First-principles data

With r2SCAN+rVV10, we obtain for a surface Hf atom (bonded to 6 O and N, and to F of the adsorbate; 1.5 Å below the adsorbate-free surface's top heavy atom) beside intact adsorbed BF3 on aminated monoclinic HfO2(001) slab with 3.8 NH2 and 3.8 OH per nm², both in bridge sites (coverage 0.95 per nm²) (remark: the surface is metastable, as it has a lower form) a minimum bond distance r_min(Hf–O) of 2.04 Å, a distance from Hf to its farthest bonded O neighbor of 2.30 Å, a bonded Hf–N distance of 2.31 Å and a distance from surface Hf to the bonded F atom of the adsorbate of 2.46 Å.